formula	space group	method	formation energy per atom [eV atom⁻¹]
AuAgC$_{2}$N$_{2}$S$_{2}$	Cc	DFT (PBEsol)	0.28